Calculated properties

SrRhSn (P4/nmm), (100) surface, 6.7 Å film | MS-PBEl | DOS within ~0.2 eV of EF: 0.562 states/eV per atom
HfTa2NbN4 (P3m1), (11-20) surface, 6.0 Å film | r2SCAN meta-GGA | DOS within ~0.2 eV of EF: 0.497 states/eV per atom
Sr2Ir2Sn intermetallic (C2/c, monoclinic) | DFT-LDA | DOS within ~0.2 eV of EF: 0.296 states/eV per atom
ZrAgAl intermetallic (P-6m2, hexagonal), (11-20) surface plane, 4.5 Å film | r2SCAN meta-GGA | DOS within ~0.2 eV of EF: 1.287 states/eV per atom
MgGa2 (I4/mmm), (110) surface, 4.3 Å film | r2SCAN meta-GGA (remark: doubtful) | DOS within ~0.2 eV of EF: 0.475 states/eV per atom
Sc2Cu2In (P4/mbm), (101) surface, 12.3 Å film | AM05 | DOS within ~0.2 eV of EF: 0.827 states/eV per atom
Nb3Cu2 intermetallic (I4/mmm, tetragonal), (110) surface plane, 6.9 Å film | r2SCAN meta-GGA | DOS within ~0.2 eV of EF: 0.842 states/eV per atom
FeCoAl2 intermetallic (Fm-3m, cubic), (110) surface plane, 10.0 Å film | r2SCAN meta-GGA | DOS within ~0.2 eV of EF: 0.497 states/eV per atom | spin polarization near EF: -36.12 % | maximum local spin moment: 2.574 Bohr magnetons